Ba2Zn2As2O(112) surface (P-4m2) | PET-MAD, on structures that it relaxed and DFT didn't (remark: on (112), nearest to Ba and O) | E_ads(dissociated CH4, adjacent fragments, MLIP//MLIP) 0.17 eV